Task: estimate the DFT (PBEsol) result for the (10-10) face of Sc2HfB6 [P6/mmm, no. 191] (18.8 Å thin film).
Answer: surface energy γ 3.35 J m⁻²

Q: What does DFT (PBEsol) give for the (100) face of Ta3NbP4 [Imm2, no. 44] (4.9 Å thin film)?
A: The surface energy γ is 2.65 J m⁻².